Calculated properties

When AgCd3Br8 (space group C2/m) is calculated with r²SCAN+rVV10, the mean Bader charge (Ag) is 0.67 e, the mean Bader charge (Cd) is 1.08 e and the mean Bader charge (Br) is -0.49 e. We ran r²SCAN on YPd<sub>6</sub>Ge<sub>4</sub> (space group P-6m2) and found that its mean Bader charge (Y) is 1.76 e, its mean Bader charge (Pd) is -0.41 e and its mean Bader charge (Ge) is 0.18 e. We ran r²SCAN on LiNb<sub>3</sub>O<sub>8</sub> (space group P2<sub>1</sub>/c) and found that its mean Bader charge (Li) is 0.92 e, its mean Bader charge (Nb) is 2.88 e and its mean Bader charge (O) is -1.19 e. We ran r²SCAN+rVV10 on TiV<sub>2</sub>Se<sub>4</sub>S<sub>2</sub> (space group P3m1) and found that its mean Bader charge (Ti) is 1.78 e, its mean Bader charge (V) is 1.36 e, its mean Bader charge (Se) is -0.67 e and its mean Bader charge (S) is -0.91 e. When La2YMgFe (space group P4/mmm) is calculated with r²SCAN, the mean Bader charge (La) is 0.70 e, the mean Bader charge (Y) is 1.16 e, the mean Bader charge (Mg) is -0.94 e and the mean Bader charge (Fe) is -1.62 e. When CaAuScTe<sub>3</sub> (space group Cmcm) is calculated with r²SCAN+rVV10, the mean Bader charge (Ca) is 1.49 e, the mean Bader charge (Au) is -0.50 e, the mean Bader charge (Sc) is 1.70 e and the mean Bader charge (Te) is -0.90 e. We ran r²SCAN on Sc<sub>5</sub>Pt<sub>4</sub>Sn (space group P4/mmm) and found that its mean Bader charge (Sc) is 1.63 e, its mean Bader charge (Pt) is -1.74 e and its mean Bader charge (Sn) is -1.17 e. We ran r²SCAN+rVV10 on C<sub>24</sub>H<sub>24</sub>CuN<sub>6</sub>O<sub>14</sub>S<sub>2</sub> (space group P-1) and found that its mean Bader charge (N) is -0.98 e, its mean Bader charge (H) is 0.35 e, its mean Bader charge (Cu) is 1.18 e, its mean Bader charge (C) is 0.55 e, its mean Bader charge (O) is -1.24 e and its mean Bader charge (S) is 0.26 e. When Mg2HfPt3 (space group P-3m1) is calculated with r²SCAN, the mean Bader charge (Mg) is 1.63 e, the mean Bader charge (Hf) is 1.91 e and the mean Bader charge (Pt) is -1.72 e. We ran r²SCAN on Mg<sub>2</sub>CoNi<sub>2</sub>Zn<sub>5</sub> (space group P4/mbm) and found that its mean Bader charge (Mg) is 1.58 e, its mean Bader charge (Co) is -0.08 e, its mean Bader charge (Ni) is -0.95 e and its mean Bader charge (Zn) is -0.24 e. When MoSi2-type Ti2Zn (space group I4/mmm) is calculated with r²SCAN, the mean Bader charge (Zn) is -1.14 e. When Zr<sub>2</sub>PtAu<sub>3</sub> (space group P4mm) is calculated with r²SCAN, the mean Bader charge (Zr) is 1.86 e, the mean Bader charge (Pt) is -1.10 e and the mean Bader charge (Au) is -0.87 e. We ran r²SCAN on Ti<sub>2</sub>RhAl (space group F-43m) and found that its mean Bader charge (Ti) is 1.00 e, its mean Bader charge (Rh) is -2.69 e and its mean Bader charge (Al) is 0.70 e. We ran r²SCAN on Sc<sub>6</sub>As<sub>3</sub>TeS<sub>2</sub> (space group C2/m) and found that its mean Bader charge (Sc) is 1.64 e, its mean Bader charge (As) is -1.81 e, its mean Bader charge (Te) is -1.32 e and its mean Bader charge (S) is -1.55 e. We ran r²SCAN+rVV10 on C<sub>2</sub>H<sub>12</sub>Br<sub>4</sub>HgN<sub>2</sub>O (space group P2<sub>1</sub>/m) and found that its mean Bader charge (N) is -1.13 e, its mean Bader charge (H) is 0.37 e, its mean Bader charge (Hg) is 0.70 e, its mean Bader charge (C) is 0.28 e, its mean Bader charge (O) is -1.22 e and its mean Bader charge (Br) is -0.56 e. When CaZr<sub>2</sub>Ir<sub>3</sub> (space group P4/mmm) is calculated with r²SCAN, the mean Bader charge (Ca) is 1.34 e, the mean Bader charge (Zr) is 1.78 e and the mean Bader charge (Ir) is -1.63 e. We ran r²SCAN+rVV10 on NbTcS<sub>4</sub> (space group Pm) and found that its mean Bader charge (Nb) is 1.73 e, its mean Bader charge (Tc) is 0.91 e and its mean Bader charge (S) is -0.66 e. When CaLa2FeO6 (space group P-1) is calculated with r²SCAN+U, the mean Bader charge (Ca) is 1.52 e, the mean Bader charge (La) is 2.13 e, the mean Bader charge (Fe) is 1.84 e and the mean Bader charge (O) is -1.27 e. We ran r²SCAN on Y3Ir2Sn3 (space group Cmcm) and found that its mean Bader charge (Y) is 1.69 e, its mean Bader charge (Ir) is -1.86 e and its mean Bader charge (Sn) is -0.46 e. When Cs<sub>2</sub>Ga<sub>6</sub>Ge<sub>3</sub>S<sub>14</sub> (space group P-3m1) is calculated with r²SCAN+rVV10, the mean Bader charge (Cs) is 0.84 e, the mean Bader charge (Ga) is 1.29 e, the mean Bader charge (Ge) is 1.01 e and the mean Bader charge (S) is -0.89 e. When Ca<sub>8</sub>Pd<sub>2</sub>Bi (space group C2/m) is calculated with r²SCAN, the mean Bader charge (Ca) is 1.15 e, the mean Bader charge (Pd) is -3.39 e and the mean Bader charge (Bi) is -2.40 e. When LaCu3Fe4O12 (space group Im-3) is calculated with r²SCAN+U, the mean Bader charge (La) is 2.14 e, the mean Bader charge (Cu) is 1.32 e, the mean Bader charge (Fe) is 1.92 e and the mean Bader charge (O) is -1.15 e. When Cs (space group Fm-3m) is calculated with r²SCAN, the mean Bader charge (Cs) is 0.02 e. When Y<sub>3</sub>BiS<sub>6</sub> (space group P2<sub>1</sub>/m) is calculated with r²SCAN, the mean Bader charge (Y) is 2.04 e, the mean Bader charge (Bi) is 1.43 e and the mean Bader charge (S) is -1.26 e.